crystal & symmetry & case & method & defect formation energy [eV] \\
\hline
Y3Ru3Zn8 & C2/m & neutral Y vacancy (12-fold site), 28-atom cell, from the pure elements & PET-MAD-S 1.6 (machine-learned potential) & 2.82 \\
triclinic Ir$_{2}$Rh$_{3}$ & P-1 & neutral missing Rh atom (site 1 of 3), 30-atom host supercell, Rh-rich regime & PET-OMat-S (machine-learned potential) & 1.87 \\